| compound | case | theory | remark | result |
|---|---|---|---|---|
| free pair of neutral copper and krypton atoms | projectile: Cu, target: Kr at rest, energy: lab frame, scattering: classical, potential: repulsive part, state: lowest found | scalar-relativistic r²SCAN | not checked against measurements | S_n(E = 176 eV) 325 eV Å²; S_n(E = 527 eV) 614 eV Å²; S_n(E = 1758 eV) 1160 eV Å²; S_n(E = 5275 eV) 1790 eV Å² |
| an isolated pair of neutral Ti and Mn atoms | lowest electronic state found, classical scattering by the repulsive part of the potential, Ti striking Mn at rest, by laboratory energy | scalar-relativistic r²SCAN | not checked against measurements | S_n(E = 187 eV) 259 eV Å²; S_n(E = 561 eV) 493 eV Å²; S_n(E = 1871 eV) 917 eV Å²; S_n(E = 5614 eV) 1360 eV Å² |
| free pair of neutral indium and platinum atoms | projectile: Pt, target: In at rest, energy: lab frame, scattering: classical, potential: repulsive part, state: lowest found | scalar-relativistic r²SCAN | not checked against measurements | S_n(E = 270 eV) 707 eV Å²; S_n(E = 810 eV) 1400 eV Å²; S_n(E = 2699 eV) 2690 eV Å²; S_n(E = 8097 eV) 4560 eV Å² |
| free pair of neutral titanium and gallium atoms | projectile: Ga, target: Ti at rest, energy: lab frame, scattering: classical, potential: repulsive part, state: lowest found | scalar-relativistic r²SCAN | not checked against measurements | S_n(E = 246 eV) 427 eV Å²; S_n(E = 737 eV) 760 eV Å²; S_n(E = 2457 eV) 1280 eV Å²; S_n(E = 7370 eV) 1970 eV Å² |
| free pair of neutral carbon and tin atoms | projectile: Sn, target: C at rest, energy: lab frame, scattering: classical, potential: repulsive part, state: lowest found | scalar-relativistic r²SCAN | not checked against measurements | S_n(E = 1088 eV) 494 eV Å²; S_n(E = 3265 eV) 851 eV Å²; S_n(E = 10883 eV) 1380 eV Å²; S_n(E = 32650 eV) 1800 eV Å² |
| free pair of neutral oxygen and lutetium atoms | projectile: Lu, target: O at rest, energy: lab frame, scattering: classical, potential: repulsive part, state: lowest found | scalar-relativistic r²SCAN | not checked against measurements | S_n(E = 1194 eV) 489 eV Å²; S_n(E = 3581 eV) 928 eV Å²; S_n(E = 11936 eV) 1630 eV Å²; S_n(E = 35808 eV) 2390 eV Å² |
| free pair of neutral germanium and lutetium atoms | projectile: Lu, target: Ge at rest, energy: lab frame, scattering: classical, potential: repulsive part, state: lowest found | scalar-relativistic r²SCAN | not checked against measurements | S_n(E = 341 eV) 640 eV Å²; S_n(E = 1023 eV) 1230 eV Å²; S_n(E = 3409 eV) 2320 eV Å²; S_n(E = 10227 eV) 3910 eV Å² |
| an isolated pair of neutral Na and Sr atoms | lowest electronic state found, classical scattering by the repulsive part of the potential, Sr striking Na at rest, by laboratory energy | scalar-relativistic r²SCAN | not checked against measurements | S_n(E = 481 eV) 552 eV Å²; S_n(E = 1443 eV) 902 eV Å²; S_n(E = 4811 eV) 1480 eV Å²; S_n(E = 14434 eV) 2010 eV Å² |